Simulation summary

An added P atom (bonded to 1 O at 1.61 Å and 2 Ge at 2.39 to 2.40 Å; 0.6 Å into the Ge from the interface) at a Ge dangling bond (backed by two Ge and one O) with P in place of the Ge (charge 0; 0.6 Å into the Ge from the interface) in a stack of SiO2/Ge(001) stack was studied in r²SCAN ΔSCF on HSE06 geometries (remark: atoms' shifts narrowly missed their lab check; one small model of the interface), where its core-level P 2p3/2 binding energy (from the valence band maximum of Ge, calibrated to one measured line) equals 130.15 eV.
gaseous PO2Cl (name: chlorodioxophosphorus) was studied in binary-encounter-Bethe (BEB) theory on G0W0 levels//ωB97X-D3(BJ) (remark: not checked against measurements), where its electron energy at the peak of the ionization cross section equals 86 eV.
Cl substituting for Co at the coincidence interface of Si-terminated CoSi2(111) with N-terminated WC-type TaN(0001) (substituting for Co 1.5 Å from the interface plane, one solute atom per 0.86 nm², matched at 7:12 surface cells, rotated by 10.9°, TaN strained by -2.2% and -2.2%) was studied in r2SCAN (remark: not checked against measurements; an idealized interface, with no sites tried inside the TaN; a lower structure may exist; the clean interface may be only metastable), where its segregation energy from a substitutional site in bulk CoSi2 (negative if bound) equals -1.06 eV.
interstitial Ga in amorphous Ru37Ta37N26 (relaxed from the largest voids, mean over sites) was studied in r2SCAN (remark: this method missed its lab check; a learned potential made the glass; other atoms move most in some hops; single hops understate the barrier to diffusion), where its barrier of the easiest single hop equals 1.33 eV and its solution energy at the easiest hop's saddle (against bulk Ga) equals 2.11 eV.